Crystal & Symmetry & Case & observed & Functional & Result \\
\hline
HfSn₃SSe₇ & P3m1 & +2.4% (0001) biaxial strain & - & HSE06+D3(BJ) & computed minimum direct band gap 1.493 eV; E_strained − E_unstrained 11.96 meV/atom; ⟨σ_∥⟩ (tension positive) 3.193 GPa \\
Mg2Cd4ZnS7 & R3m & - & - & HSE06 & computed minimum direct band gap 2.556 eV \\
W₂Mo₂SSe₇ & P3m1 & - & - & HISS & computed minimum direct band gap 1.021 eV \\
Ba₃Sc₄O₉ & R3 & fixed Ba₃Y₄O₉ cell & - & DD-r²SCANH+SOC & computed minimum direct band gap 5.875 eV \\
GeSi3 & P-4m2 & +1.5% biaxial strain in the (001) plane, other dimensions held & - & HSE06 & computed minimum direct band gap 1.160 eV \\
BaCu₂SiS₄ & I4̄2m & - & - & HSE06 & computed minimum direct band gap 2.475 eV \\
B-type scandium sesquioxide & - & +1.5% [001] uniaxial strain & unstrained Sc2O3 (bixbyite, Ia-3): band gap 6.3 eV & HISS & computed minimum direct band gap 6.357 eV \\
GaAl₄P₃As₂ & R3m & - & - & HSE06 & computed minimum direct band gap 2.527 eV; harmonic mean of the directional hole effective masses 0.290 m_0 \\
Ga₄Al₂P₅Sb & P3m1 & - & - & HSE06 & computed minimum direct band gap 0.421 eV; harmonic mean of the directional hole effective masses 0.272 m_0; polycrystalline shear modulus in the Voigt-Reuss-Hill approximation 48.81 GPa; VRH-averaged elastic modulus E 121.7 GPa; single-crystal elastic constant C11 150.1 GPa; single-crystal elastic constant C12 48.71 GPa \\
YScO₄ & Cm & external pressure of 6 GPa & - & HSE06 & computed minimum direct band gap 5.736 eV \\
SrPb₅Te₆ & C2/m & external pressure of 4.5 GPa & - & RS-DDH & computed minimum direct band gap 1.219 eV \\
YScV₂O₈ & I4̄ & +0.75% (001) biaxial strain & - & DD-r²SCANH & computed minimum direct band gap 4.682 eV \\